Computed values

HSE06 with spin–orbit coupling gives electrons in Ta2O5 in Pmma a Seebeck coefficient S at T = 600 K and doping concentration 1e+18 cm⁻³ of -562 μV/K, a Seebeck coefficient S at T = 600 K and doping concentration 1e+19 cm⁻³ of -365 μV/K, a Seebeck coefficient S at T = 600 K and doping concentration 1e+20 cm⁻³ of -182 μV/K and a Seebeck coefficient S at T = 600 K and doping concentration 1e+21 cm⁻³ of -81 μV/K.